Calculated properties

Within RPBE, interstitial F at the coincidence interface of B20 CoSi(001) with Ti(0001) (one solute atom per 1.15 nm², matched at 6:15 surface cells, rotated by 0°, Ti strained by 3.4% and -0.5%) (remark: not checked against measurements; an idealized interface, with no sites tried inside the Ti; the partner has distorted; a lower, rearranged form isn't counted; the interface was relaxed in a higher electronic state) is found to have a ΔE_seg for the preferred segregation site, vs an interstitial site in bulk CoSi (<0 = bound) of -5.98 eV.